First-principles data

[PBEsol] trigonal ordered CdS0.5Te0.5 (P3m1, trigonal), neutral Te_Cd (site 4 of 6), 36-atom cell, chemical potentials of the pure elements: formation energy = 2.0 eV
[optB88-vdW] orthorhombic ordered Mg0.75Hg0.25S (Cmmm, orthorhombic), neutral S_Hg, 32-atom cell, chemical potentials of the pure elements (remark: doubtful: it includes the strain energy of another functional's geometry): formation energy = 1.4 eV